Simulation summary

crystal & system & functional & remark & E_a (relative to the adsorbed state) [eV] & overall barrier height, largest energy difference between any state and a later, higher one [eV] \\
\hline
bare anatase TiO2(101) & reaction MoO2Cl2 → MoO2Cl* + Cl* (dissociative adsorption), 1.16 nm² cell & r2SCAN+rVV10 & this method missed its lab check on barriers; a lower path may exist & 0.22 & 0.22 \\